[PBEsol+DMFT] MnGaGe (P4/nmm): maximum long-time d-shell magnetic moment in the paramagnetic phase = 2.413 μ_B, largest unscreened (instantaneous) d-shell local moment = 2.902 μ_B
[OFR2] PdNi5 (P-3m1), Pt-for-Ni substitution (Pt_Ni) (site 3 of 3), doped with 5% platinum: mean density of states in a window of roughly ±0.4 eV centred on EF = 1.344 states/eV per atom, degree of spin polarisation around EF = -66.50 %, total spin magnetic moment of the cell = 14.45 μ_B, maximum atom-resolved spin moment = 0.757 μ_B
[r2SCAN+D3(BJ)] Ca2RhPt3Ga4 (P-4m2), neutral missing Pt atom (v_Pt) (4-fold site), pure-element reservoirs, 30-atom supercell: formation enthalpy = 2.3 eV
[r2SCAN+rVV10] K2CrOF5 (C2/c), neutral missing O atom (v_O), 36-atom host supercell: total spin magnetic moment of the cell = 6 μ_B, maximum atom-resolved spin moment = 2.444 μ_B
[r2SCAN] Mn4AlGe (Pmc21), Sn-for-Al substitution (Sn_Al), sublattice concentration 1/4 (remark: doubtful: the cells may differ in a second way, such as a distortion that only some of them made, so their differences needn't come from the stated change): mean density of states in a window of roughly ±0.4 eV centred on EF = 0.567 states/eV per atom, degree of spin polarisation around EF = -30.62 %, total spin magnetic moment of the cell = 55.19 μ_B, maximum atom-resolved spin moment = 3.668 μ_B
[HISS] LiSb3O4Cl2 (Amm2), (110) surface, 7.5 Å film: computed energy gap = 4.2 eV
[r2SCAN] HfMoN (P3m1), C-for-N substitution (C_N), sublattice concentration 1/9: mean density of states in a window of roughly ±0.4 eV centred on EF = 0.350 states/eV per atom
[SevenNet-0+D3(BJ) (machine-learned potential)] Cd2HgS3 (Cmc21), (010) surface, 3.6 Å film: surface energy σ = 0.4 J/m2
[r2SCAN] Hf7Zr3 (Immm), (100) face, 9.6 Å thick: vacuum work function = 4.2 eV
[PBEsol] HfAu2Al (P63/mmc), (10-10) face, 11.4 Å thick: vacuum work function = 4.3 eV
[HISS] CuZn15 (P-6m2), neutral O in an interstitial position (O_i), 48-atom host supercell: mean density of states in a window of roughly ±0.4 eV centred on EF = 0.140 states/eV per atom
[HSE06] Zn3S2Te (P3m1), (11-20) surface, 4.0 Å film: surface energy σ = 0.2 J/m2
[HISS] SrAu3Si2 (C2/m): mean density of states in a window of roughly ±0.4 eV centred on EF = 0.304 states/eV per atom
[r2SCAN+D3(BJ)] Hf2SSe3 (P2/m): unit cell dimension a = 6.157 Å, unit-cell parameter b = 3.725 Å, c-axis length = 12.88 Å
[mBEEF] Nb3SnS6 (P6322), neutral Nb self-interstitial (Nb_i), 40-atom host supercell: mean density of states in a window of roughly ±0.4 eV centred on EF = 0.304 states/eV per atom
[EAM (force field)] Pt7Au2 (P-31m), (10-10) face, 8.4 Å thick: surface energy σ = 1.9 J/m2
[r2SCAN+D3(BJ)] NbMoSe4 (Cm): mean density of states in a window of roughly ±0.4 eV centred on EF = 0.391 states/eV per atom
[LDA] PtPd14Bi (Amm2), neutral missing Pd atom (v_Pd) (site 6 of 7), pure-element reservoirs, 32-atom supercell (remark: doubtful: it includes the strain energy of another functional's geometry): formation enthalpy = 1.1 eV
[r2SCANh] Sc3BiS6 (P21/m): computed energy gap = 2.5 eV
[PBEsol] AlGaS2Te (Cm): mean density of states in a window of roughly ±0.4 eV centred on EF = 0.140 states/eV per atom
[MACE-MPA-0 (machine-learned potential)] Cd2Zn3Hg3S6Se2 (P1): heat of formation = -0.5 eV/atom
[LDA] Mg4Ga2N (I41/amd), (110) face, 7.5 Å thick (remark: doubtful: it includes the strain energy of another functional's geometry): surface energy σ = 1.3 J/m2
[r2SCAN+SOC] La2ZnIn (P4/mmm), (110) face, 5.3 Å thick (remark: doubtful: the cells may differ in a second way, such as a distortion that only some of them made, so their differences needn't come from the stated change): mean density of states in a window of roughly ±0.2 eV centred on EF = 1.191 states/eV per atom
[MS1] rock-salt ZrN (Fm-3m), Sb substituting for Zr, 1 in 16: mean density of states in a window of roughly ±0.4 eV centred on EF = 0.304 states/eV per atom
[HISS] La2Rh3Ge (P63/mmc), (10-10) face, 14.6 Å thick: mean density of states in a window of roughly ±0.2 eV centred on EF = 0.455 states/eV per atom
[r2SCAN] Ti4TaAl5 (P4/mmm), (110) face, 4.0 Å thick: vacuum work function = 4.0 eV
[OFR2] VSn3S8 (R-3m), Te-for-S substitution (Te_S) (next to 3 Sn), sublattice concentration 1/16: mean density of states in a window of roughly ±0.4 eV centred on EF = 0.352 states/eV per atom, degree of spin polarisation around EF = 41.45 %, total spin magnetic moment of the cell = 1.973 μ_B, maximum atom-resolved spin moment = 1.258 μ_B
[HISS] GaAl4N2P3 (I-4m2), (100) surface, 3.6 Å film: computed Eg (direct) = 2.455 eV
[HSE06] HoPdBi (F-43m): computed energy gap = 0.0 eV
[r2SCAN] Mg2ZrPt3 (P-3m1): unit cell dimension a = 4.573 Å, c-axis length = 11.14 Å
[HSE06] WMo2Cr (F-43m), Cu-for-Cr substitution (Cu_Cr), sublattice concentration 1/8 (remark: doubtful): total spin magnetic moment of the cell = 0.999 μ_B, maximum atom-resolved spin moment = 0.095 μ_B
[r2SCAN+SOC] Sc2Pt4AlGe (Amm2), (010) face, 5.3 Å thick: mean density of states in a window of roughly ±0.2 eV centred on EF = 0.504 states/eV per atom